Calculated properties

[optB88-vdW] WMoAl10 [P312]: mean density of states in a window of roughly ±0.4 eV centred on EF = 0.186 states/eV per atom
[hybrid DFT (HSE06)] BaCdPF [P4/nmm], (100) surface, 13.1 Å film: ionization potential (IP) = 4.01 eV